Compound  Symmetry  System  Theory  Remark  Result
alpha-Al2O3  R-3c  C on O's site, charge -1, 1 unpaired electron, no free-carrier scattering, 1e20 defects/cm³  HSE06 (partly with r2SCAN force constants) + T-matrix and Boltzmann transport  the same calculation in r2SCAN missed its lab check on dopants that give free carriers; the defect's scattering is probably a little low; leaves out scattering by the defect's spin or reorientation  mean phonon-defect scattering rate from the force-constant change alone (2 THz) 0.12 ns⁻¹; mean phonon-defect scattering rate from the force-constant change alone (3 THz) 0.60 ns⁻¹; mean phonon-defect scattering rate from the force-constant change alone (4 THz) 2.1 ns⁻¹; mean phonon-defect scattering rate from the force-constant change alone (6 THz) 26 ns⁻¹; mean phonon-defect scattering rate from the force-constant change alone (8 THz) 73 ns⁻¹; mean phonon-defect scattering rate from the force-constant change alone (12 THz) 99 ns⁻¹
clean Rh(111)  -  O atom (bonded to C and Al, and to Rh of the surface) of intact adsorbed AlMe2(OiPr), surface coverage 1.01 nm⁻²  PBEsol ΔSCF on r2SCAN+rVV10 geometries  its lab check passed, but had no case like this; partly dissociated, with a bond stretched by over 18%; at best metastable, as a reacted form is lower  core-level O 1s binding energy (from the Fermi level, calibrated to one measured line) 531.12 eV
CCHCHCC* → CHCHC* + C2* on Al/Sc-terminated Al3Sc(111)  -  -  rev-vdW-DF2  this method missed its lab check; the surface itself rearranges  activation barrier from the adsorbed reactant 0.94 eV
the reaction CH3C(O)NCH2* + O* → CH3C(O)NCH* + OH* on Ir(111)  -  -  harmonic transition-state theory on rev-vdW-DF2  this method missed its lab check on barriers  log10 of the forward rate constant in s⁻¹ (200 °C, per site at unit coverages) -0.3; log10 of the forward rate constant in s⁻¹ (300 °C, per site at unit coverages) 2.0; log10 of the forward rate constant in s⁻¹ (400 °C, per site at unit coverages) 3.7; log10 of the backward rate constant in s⁻¹ (300 °C, per site at unit coverages) 5.4
interstitial C near the interface of SiO2 with the polar 4H-SiC faces, (0001) and (000-1)  -  0.5 Å into 4H-SiC from interface 1 (Si-face (0001), SiO2/4H-SiC), 2 C + 1 Si bonds at q = +2, 1 C + 3 Si bonds at q = -2  DFT-HSE06  one site in one model; its depth differs with its charge  net spin moment (charge state -2) 0.00 μB; length of the C atom's shortest bond, to C (charge state -2) 1.569 Å; intrinsic atomic orbital (IAO) charge of the C atom (charge state -2) -0.98 e
α-cristobalite SiO2(101) with 4.9 × 10¹⁴ F atoms per cm²  -  ligand transfer F* + BBr3 → Br* + BFBr2, which hands Br to a top Si atom (originally bonded to 3 O and 1 F), surface unit cell of 1.63 nm²  r2SCAN+rVV10  -  Bader charge of the reacting Si atom at the transition state 3.28 e; Bader charge of the reacting F atom at the transition state -0.90 e; Bader charge of the reacting B atom at the transition state 1.79 e; Bader charge of the reacting Br atom at the transition state -0.52 e
amorphous InGaZnO4 with a low mass density of 5.24 g cm⁻³  -  O atom (bonded to 2 In, 1 Ga and 1 Zn; 3.85 Å from the defect) at an O vacancy (charge +2; the missing O was bonded to 1 In, 1 Ga and 1 Zn; nearest metals In at 2.5 Å, Zn at 2.7 Å, Ga at 2.8 Å, Zn at 3.0 Å and In at 3.1 Å)  DFT-r2SCAN  not checked against measurements; a learned potential made the glass; without the cell's charged background, about 0.2 eV higher per unit of positive charge; with the core hole its sign may differ  initial-state O 1s binding-energy shift (relative to its element's mean in the defect-free film) 0.37 eV; initial-state O 1s binding-energy shift (relative to the same atom without the defect) 0.04 eV
loss of one O atom from adsorbed MoOBr2 to the surface, forming MoBr2* and O*, on Si-terminated Mo3Si(110)  -  -  harmonic transition-state theory on r2SCAN+rVV10//rev-vdW-DF2  the same calculation in rev-vdW-DF2 missed its lab check on barriers  log10 of the forward rate constant in s⁻¹ (200 °C) 6.5; log10 of the forward rate constant in s⁻¹ (300 °C) 7.5; log10 of the forward rate constant in s⁻¹ (400 °C) 8.2; log10 of the backward rate constant in s⁻¹ (300 °C, per site at unit coverages) 9.1